Computed values

[r²SCAN on r²SCAN+rVV10 geometries] amorphous SiO₂ bearing 4.1 OH groups per square nanometer, Cl atom (in ClHf; bonded to Hf) of the adsorbed product of the step O-H* + (O)2HfCl2* → (O)3HfCl* + HCl (earlier: HfCl4 binds at O-H and loses Cl as HCl, then the grafted group loses Cl as HCl to another O-H), surface concentration Γ = 0.69 nm⁻² (remark: one small patch, and a learned potential made the glass; the surface is metastable, as it has a lower form; the product may have lower forms): ground-state partial charge on Cl from Bader analysis = -0.63 e, net Bader charge of the core-ionized chlorine atom, core-hole charge included = 0.12 e, ΔN_Bader of the adsorbate (core-hole state minus ground state, overestimates charge transfer) = 0.26